{"compound": "ScAl7N8", "space_group": "Cm", "system": "Mo on Sc's site, an ordered alloy", "method": "DFT-HSE06", "most positive thermodynamically stable charge state [e]": 3}